compound, symmetry, method, mean atomic volume [Å^3/atom]
Hf₈Sn, "I4/mmm, #139", PET-OMAD-S (machine-learned potential), 21.5
CuGeSr, "P6̄m2, #187", r2SCAN, 23.4